## MnCoNi6 (space group #123)
DFT (LDA) results
D(E) averaged from about 0.2 eV below to about 0.2 eV above EF: 2.211 states/eV per atom
spin polarization P close to the Fermi level: -2.57 %
largest atomic spin magnetic moment: 2.765 Bohr magnetons